{"compound": "Nb3B2", "space_group": "P4/mbm", "system": "W substituting for Nb (6-fold site), 1 in 18", "method": "r2SCAN meta-GGA", "substitution energy E_sub [eV]": 0.6}